First-principles data

Within r2SCAN, CrB-type YbSi (Cmcm) is found to have a lattice constant a of 4.340 Å, a lattice constant b of 10.49 Å and a lattice constant c of 3.828 Å. In the lab, it shows a = 4.19, c = 3.77 Å (on the paper's own axes).